cubic yttria [Ia-3, cubic], H in an interstitial position, charge +1, atom: Y with 6 O at 2.17 to 2.68 Å, 3.7 Å from the defect / r2SCAN ΔSCF (remark: such values missed their lab check, which had only other elements) / Y 3d core-level shift relative to the same site in the perfect crystal 0.54 eV / Y 3d BE shift referenced to the mean over Y sites in the pristine host 0.51 eV / Y 3d BE shift due to initial-state effects, relative to the same lattice site in the pristine bulk 0.54 eV / final-state relaxation contribution to the Y 3d BE shift from the perfect-lattice value at the same site 0.00 eV